Computed values

When the reaction Ni(dmap)2* + H* → Ni(dmap)* + Hdmap* on Ni(111) (Hdmap: 1-dimethylamino-2-propanol, dmap: 1-dimethylamino-2-propoxide) is calculated with harmonic transition-state theory on RPBE//rev-vdW-DF2 (remark: the saddle is only one stage's, and another may be higher; DFT didn't follow the whole path), the log10 of the forward rate constant in s⁻¹ at 200 °C, per site at unit coverages is 3.2, the log10 of the forward rate constant in s⁻¹ at 300 °C, per site at unit coverages is 5.0, the log10 of the forward rate constant in s⁻¹ at 400 °C, per site at unit coverages is 6.3 and the log10(k_rev/s⁻¹) at 300 °C, per site at unit coverages is 3.4.
We ran r2SCAN-D4//ωB97X-D3(BJ) on the gas-phase dissociative ionization e⁻ + NiF(dmap) → Ni(dmap) + F⁺ + 2 e⁻ (dmap: 1-dimethylamino-2-propoxo) (remark: not checked against measurements) and found that its thermodynamic threshold energy at 0 K is 23.04 eV.